First-principles data

Compound & Case & Functional & Remark & Result \\
\hline
lone S adatom on free-standing phosphorene-like (puckered) monolayer GeS & - & HSE06 hybrid DFT & such sites, shapes and spins missed their lab check & total spin magnetisation (q = +2) 0.0 μ_B; total spin magnetisation (q = +1) 1 μ_B; total spin magnetisation (q = 0) 0.0 μ_B; total spin magnetisation (q = -1) 1 μ_B; total spin magnetisation (q = -2) 0.0 μ_B \\
near-interface C_O with added H in a-SiO2/a-InGaZnO4 (model 2) & 1.7 Å into the amorphous SiO2 from interface 1 & HSE06 hybrid DFT & one site in one model; the passivant doesn't stay bonded at the defect & total spin magnetisation in charge state +4 1 μ_B; maximum on-site spin moment from Hirshfeld partitioning, on Si, charge state +4 0.45 μ_B \\
an O vacancy with added 2 H near the interface of amorphous HfO2 on amorphous InGaZnO4 & 6.3 Å into the amorphous InGaZnO4 from interface 1 & HSE06 hybrid DFT & one site in one model; the passivant doesn't stay bonded at the defect & total spin magnetisation in charge state +2 0.00 μ_B \\
H_i near the pseudomorphic Si0.5Ge0.5/Si(001) interface & 8.1 Å into the Si0.5Ge0.5 from interface 1, bonded to 1 Ge + 1 Si at charge +1, bonded to 1 Si at charge -1 & HSE06 hybrid DFT & one site in one model & total spin magnetisation in charge state -1 0.00 μ_B; nearest-neighbour distance of the H atom (H–Si), q = -1 1.613 Å; IAO charge on the hydrogen atom (q = -1) -0.21 e \\
monolayer 1T-PtSe2 (free-standing) containing CH_Se & - & HSE06 hybrid DFT & such sites, shapes and spins missed their lab check & total spin magnetisation (q = +1) 0.0 μ_B; total spin magnetisation (q = 0) 1 μ_B; total spin magnetisation (q = -1) 0.0 μ_B \\
interstitial H near the interface of HfO2/SiO2 on Si(001) & 0.7 Å into the Si from interface 1, the upper (001) face of Si against SiO2, bonded to 2 Si at charge +1, bonded to 1 Si at charge -1 & HSE06 hybrid DFT & one site in one model & total spin magnetisation in charge state -1 0.00 μ_B; nearest-neighbour distance of the H atom (H–Si), q = -1 1.597 Å; IAO charge on the hydrogen atom (q = -1) -0.26 e \\
near-interfacial H_i defect in an a-HfO2/a-InGa3Zn2O8 stack & 0.9 Å into the amorphous InGa3Zn2O8 from interface 1, bonded to 1 O at charge +1, bonded to 1 O at charge -1 & HSE06 hybrid DFT & one site in one model; the H stays a proton, with its electrons on the stack's own atoms & total spin magnetisation in charge state 0 1 μ_B; nearest-neighbour distance of the H atom (H–O), q = 0 0.972 Å; IAO charge on the hydrogen atom (q = 0) 0.36 e; maximum on-site spin moment from Hirshfeld partitioning, on In, charge state 0 0.34 μ_B \\
V_O with added H near the a-Al2O3/a-InGaZn4O7 interface & 1.0 Å into the amorphous InGaZn4O7 from interface 1 & HSE06 hybrid DFT & one site in one model & total spin magnetisation in charge state +1 0.00 μ_B; nearest-neighbour distance of the H atom (H–Ga), q = +1 1.602 Å; IAO charge on the hydrogen atom (q = +1) -0.22 e \\
a Si vacancy with added H near the interface of SiO2 on the polar faces of 4H-SiC & 3.2 Å into the 4H-SiC from interface 1, the Si face, (0001), of 4H-SiC against SiO2 & HSE06 hybrid DFT & one site in one model & total spin magnetisation in charge state -3 0.00 μ_B; nearest-neighbour distance of the H atom (H–C), q = -3 1.103 Å; IAO charge on the hydrogen atom (q = -3) 0.25 e \\
O-vacancy defect near the interface of an amorphous Al2O3 film on amorphous InGaZnO4 & 0.7 Å into the amorphous InGaZnO4 from interface 2, at a site bonded to 1 Al + 1 Ga + 1 In & HSE06 hybrid DFT & one site in one model & total spin magnetisation in charge state 0 0.00 μ_B; minimum Al-Ga distance across the vacancy (q = 0) 2.63 Å \\
vanadium on W's site in free-standing monolayer WSe2 (2H) under 4% biaxial tension & - & HSE06 hybrid DFT & may be a broken-symmetry spin state; such sites, shapes and spins missed their lab check & total spin magnetisation (q = -1) 0.0 μ_B \\
C adatom on free-standing monolayer 2H-MoS2 & - & HSE06 hybrid DFT & the same atoms are lower as another defect; such sites, shapes and spins missed their lab check & total spin magnetisation (q = +2) 0.0 μ_B; d_NN(C–S), q = +2 1.80 Å; C atom height h relative to the outer atomic plane of the sheet at charge +2 0.31 Å; Bader charge of the C atom in charge state +2 -0.55 e; total spin magnetisation (q = +1) 1 μ_B; d_NN(C–S), q = +1 1.77 Å \\
a Ge dangling bond (backed by two Si and one Ge) with added H near the interface of SiO2 on relaxed Si0.25Ge0.75(001) & 1.4 Å into the Si0.25Ge0.75 from interface 1 & HSE06 hybrid DFT & one site in one model & total spin magnetisation in charge state 0 0.00 μ_B \\
C_S–V_S complex with both defects in the same S plane of free-standing monolayer 2H-WS2 & - & HSE06 hybrid DFT & such sites, shapes and spins missed their lab check & total spin magnetisation (q = -1) 1 μ_B; d_NN(C–W), q = -1 2.02 Å; Bader charge of the C atom in charge state -1 -1.08 e; total spin magnetisation (q = -2) 0.0 μ_B; d_NN(C–W), q = -2 1.96 Å; Bader charge of the C atom in charge state -2 -1.17 e \\
isolated He atom on a freestanding graphene monolayer with a single C vacancy defect & in its physisorption well & rev-vdW-DF2 on r2SCAN+rVV10 geometries & - & net spin magnetisation 1.86 μ_B \\
Cl/SiO2 (one atom on a pristine free-standing hexagonal bilayer) & at its deepest site & rev-vdW-DF2 on r2SCAN+rVV10 geometries & - & net spin magnetisation 1 μ_B \\
a regular Si-Si bond with added 2 H near the interface of nitrided SiO2 on Si(001) & 1.2 Å into the Si from interface 1 & HSE06 hybrid DFT & one site in one model & total spin magnetisation in charge state +2 0.00 μ_B \\
an O vacancy near the interface of amorphous SiO2 on monolayer MoS2 & 1.8 Å into the amorphous SiO2 from interface 1, at a site bonded to 2 Si & HSE06+D3(BJ) & one site in one model & total spin magnetisation in charge state +1 1 μ_B; closest Si–Si distance across the vacancy at charge +1 4.54 Å; maximum on-site spin moment from Hirshfeld partitioning, on Si, charge state +1 0.61 μ_B \\
a Si vacancy near the interface of pseudomorphic Si0.75Ge0.25 on Si(001) & 0.7 Å into the Si from interface 1, at a site bonded to 4 Si & HSE06 hybrid DFT & one site in one model & total spin magnetisation in charge state -2 0.00 μ_B; closest Si–Si distance across the vacancy at charge -2 2.57 Å \\
N2 on Se's site in free-standing monolayer 2H-MoSe2 & - & HSE06 hybrid DFT & the same atoms are lower as another defect; such sites, shapes and spins missed their lab check & total spin magnetisation (q = +1) 1 μ_B; total spin magnetisation (q = 0) 2 μ_B; total spin magnetisation (q = -1) 1 μ_B \\
N_O + H near the a-Al2O3/bixbyite-In2O3(001) interface & 7.2 Å into the bixbyite In2O3 from interface 1 & HSE06 hybrid DFT & one site in one model; the passivant doesn't stay bonded at the defect & total spin magnetisation in charge state +1 1 μ_B; maximum on-site spin moment from Hirshfeld partitioning, on N, charge state +1 0.75 μ_B \\
Pd adatom on free-standing monolayer 2H-MoTe2 & - & HSE06 hybrid DFT & such sites, shapes and spins missed their lab check & total spin magnetisation (q = 0) 0.0 μ_B; d_NN(Pd–Te), q = 0 2.56 Å; Pd atom height h relative to the outer atomic plane of the sheet at charge 0 1.34 Å; Bader charge of the Pd atom in charge state 0 -0.21 e \\
near-interfacial H_i defect in an a-ZrO2/a-Al2O3 stack & 0.6 Å into the amorphous Al2O3 from interface 1, bonded to 1 O at charge +1, bonded to 2 Zr at charge -1 & HSE06 hybrid DFT & one site in one model & total spin magnetisation in charge state 0 1 μ_B; IAO charge on the hydrogen atom (q = 0) 0.04 e; maximum on-site spin moment from Hirshfeld partitioning, on H, charge state 0 0.39 μ_B \\
interstitial Al in Si-rich a-SiN:H (13 at.% H) & charge +1, mean over cells & r2SCAN meta-GGA & the glass is a bond-switching model & total magnetisation at the diffusion saddle point 0 μ_B; Al nearest-neighbor distance at the top of the migration barrier 1.94 Å; strain energy of the glass at the transition state of migration 1.21 eV \\
N dangling bond (backed by three Ga) with O in place of the N near the interface of Al2O3 on GaN(0001) & 1.2 Å into the GaN from interface 2, the N face, (000-1), of GaN against Al2O3 & HSE06 hybrid DFT & one site in one model & total spin magnetisation in charge state 0 0.00 μ_B; nearest-neighbour distance of the O atom (O–Ga), q = 0 1.915 Å; IAO charge on the oxygen atom (q = 0) -0.74 e \\
near-interfacial H_i defect in an a-Al2O3/a-In3GaZn2O8 stack & 0.2 Å into the amorphous Al2O3 from interface 2, bonded to 1 O at charge +1, bonded to 1 Ga at charge -1 & HSE06 hybrid DFT & one site in one model & total spin magnetisation in charge state -1 0.00 μ_B; nearest-neighbour distance of the H atom (H–Ga), q = -1 1.521 Å; IAO charge on the hydrogen atom (q = -1) -0.13 e \\
Se vacancy with added 2 F near the interface of amorphous HfO2 on monolayer WSe2 & 1.6 Å into the monolayer WSe2 from interface 1 & HSE06+D3(BJ) & one site in one model & total spin magnetisation in charge state 0 0.00 μ_B \\
Hf-site Ti near the a-HfO2/a-SiO2 interface & 0.4 Å into the amorphous HfO2 from interface 2, at a site bonded to 7 O & HSE06 hybrid DFT & one site in one model & total spin magnetisation in charge state -2 2 μ_B; nearest-neighbour distance of the Ti atom (Ti–O), q = -2 2.037 Å; IAO charge on the titanium atom (q = -2) 1.13 e; maximum on-site spin moment from Hirshfeld partitioning, on Ti, charge state -2 1.60 μ_B \\
P-for-Si substitution at an undercoordinated Si site (three Si–N back bonds, one dangling bond) near the interface in SiO2-capped Si3N4 & 6.8 Å into the amorphous Si3N4 from interface 1 & HSE06 hybrid DFT & one site in one model & total spin magnetisation in charge state -1 1 μ_B; nearest-neighbour distance of the P atom (P–N), q = -1 1.748 Å; IAO charge on the phosphorus atom (q = -1) 0.64 e; maximum on-site spin moment from Hirshfeld partitioning, on P, charge state -1 0.52 μ_B \\
one He atom on free-standing monolayer h-BN with a single B vacancy & in its physisorption well & rev-vdW-DF2 on r2SCAN+rVV10 geometries & - & net spin magnetisation 1 μ_B; size of the largest atomic moment that opposes the main one (in its PAW sphere) 0.38 μB; size of the largest atomic moment (in its PAW sphere) 0.52 μB \\
Si₂Ge≡Si• centre near the HfO2/SiO2/Si0.5Ge0.5(001) interface, Si0.5Ge0.5 pseudomorphically strained to Si & 0.6 Å into the Si0.5Ge0.5 from interface 4, the lower (001) face of Si0.5Ge0.5 against SiO2 & HSE06 hybrid DFT & one site in one model & total spin magnetisation in charge state 0 1 μ_B; shortest bond length of the Si atom, to Si, charge state 0 2.326 Å; IAO charge on the silicon atom (q = 0) -0.03 e; maximum on-site spin moment from Hirshfeld partitioning, on Si, charge state 0 0.54 μ_B \\
nitrogen vacancy near the SiO2/GaN(1-100) interface & 3.4 Å into the GaN from interface 2, at a site bonded to 4 Ga & HSE06 hybrid DFT & one site in one model & total spin magnetisation in charge state +3 0.00 μ_B; closest Ga–Ga distance across the vacancy at charge +3 3.81 Å \\